1. YRu2P2 (I4/mmm), on the lattice of ScRu2P2: r²SCAN lowest optical phonon at the zone centre (negative if imaginary) 136.6 cm⁻¹
2. zinc-blende gallium mononitride (F-43m, no. 216), +2.25% uniaxial strain along [111], other dimensions held: r²SCAN theoretical band gap 1.91 eV; vs experiment: unstrained GaN (zincblende, F-43m): band gap 3.28 eV
3. tetragonal rubidium potassium sodium selenide (RbKNa2Se2) (P4mm, no. 99): GGA-PBEsol (remark: without LO-TO splitting) top optical phonon 202 cm-1
4. Ga2PSb (P3m1), +0.5% uniaxial strain along [1-100]: r²SCAN theoretical band gap 0.00 eV